1. IrCoGeSi (P21), +1.5% biaxial strain in the (001) plane: GGA-PBE volume per atom 13.2 Å^3/atom
2. trigonal Ga₄TeSe₂S (P3m1): PBE+D3(BJ) (remark: without LO-TO splitting) highest optical phonon frequency at Γ 309 1/cm
3. orthorhombic CdZnSSe (Pmm2), +1.5% equibiaxial strain in (100): GGA-PBEsol lowest zone-centre optic mode frequency (negative when imaginary) 60.24 1/cm
4. HfRhSn (P-62m): SevenNet-0 (machine-learned potential) formation energy from the elements -0.57 eV/atom
5. Sr2FeI6 (Fm-3m): DFT-LDA calculated lowest direct band-gap energy E_dir 0.381 eV
6. rhombohedral CoPdNi₂ (R3m): r²SCAN DOS near EF (about ±0.2 eV) 1.102 states/eV per atom, mean Fermi speed 3.268 10⁵ m/s, electron spin polarization in an energy window around EF -73.70 %, highest spin moment of any atom 1.990 μ_B
7. tetragonal BaFe₂PAs (I4mm), +3% equibiaxial strain in (110): GGA-PBEsol DOS near EF (about ±0.2 eV) 0.602 states/eV per atom, strain energy per atom 17.60 meV atom⁻¹, mean in-plane stress (negative in compression) 4.973 GPa
8. rhombohedral BaAl₂ZrO₆ (R32), at 3 gigapascals: GLLB-SC calculated lowest direct band-gap energy E_dir 5.671 eV
9. monoclinic CoNi₃Ge₄ (Pm), -3% [001] uniaxial strain: GGA-PBE calculated energy band gap 0.00 eV
10. rhombohedral PtCoPd₆ (R-3m): GGA-PBEsol magnetic moment 0.37 μB/atom
11. orthorhombic Lu₅Cr₆In₁₁ (Amm2): GGA-PBE magnetic moment 0.00 μB/atom
12. monoclinic PtNi₃SiGe₃ (Pm), -3% equibiaxial strain in (001): GGA-PBEsol DOS near EF (about ±0.2 eV) 0.351 states/eV per atom, strain energy per atom 21.98 meV atom⁻¹, mean in-plane stress (negative in compression) -8.410 GPa
13. monoclinic Cd₃ZnTe₂Se₂ (Pm): Stillinger-Weber (force field) volume per atom 29.4 Å^3/atom
14. orthorhombic Pt₁₀Zn₃Sn₃ (Amm2), -1.2% equibiaxial strain in (100): SevenNet-0 (machine-learned potential) strain energy per atom 1.338 meV atom⁻¹, mean in-plane stress (negative in compression) -1.095 GPa
15. monoclinic ordered Sn₀.₂₅Ge₀.₇₅Se (Pm): rev-vdW-DF2 volume per atom 24.5 Å^3/atom
16. TaNbO5 (Pmn21): GGA-PBE unit cell dimension a 3.858 Å, lattice parameter b 3.950 Å, unit-cell parameter c 13.06 Å, density 5.902 g/cc, ⟨dNN⟩ 1.885 Å, shortest bond length from O to its first coordination sphere 1.794 Å
17. hexagonal BeLa₂Sb₂Te (P-6m2), at 3 gigapascals: r2SCAN+SOC directional harmonic mean hole mass ⟨1/mh*⟩⁻¹ 0.397 m_0
18. CaMn2O4 (C2/c): HSEsol calculated lowest direct band-gap energy E_dir 3.764 eV, highest spin moment of any atom 3.721 μ_B; vs observed: CaMn2O4 (orthorhombic, Pbcm): ordered moment = 3.6 μB (for Mn, 4.2 K)
19. rhombohedral BiNi₂GaO₆ (R3): r²SCAN magnetic moment 0.00 μB/atom
20. cubic Ba₂TiSnO₆ (Fm-3m): LDA (VWN) calculated lowest direct band-gap energy E_dir 2.924 eV
21. monoclinic CdCo₃O₄ (Pm): GGA-PBEsol (remark: not the ground state) volume per atom 12.0 Å^3/atom
22. 14H-silicon carbide: DFT-LDA (remark: doubtful: it includes the strain energy of another functional's geometry) formation energy from the elements -0.29 eV/atom; vs observed: SiC (phase not stated): formation enthalpy = -15 kcal/mol (298 K)
23. orthorhombic TiMoSi₄ (F222): MACE-MPA-0 (machine-learned potential) volume per atom 13.7 Å^3/atom
24. orthorhombic HfSn₃O₈ (Pmmm), at 1.5 gigapascals: PET-OMAD-S+D3(BJ) (machine-learned potential) volume per atom 10.6 Å^3/atom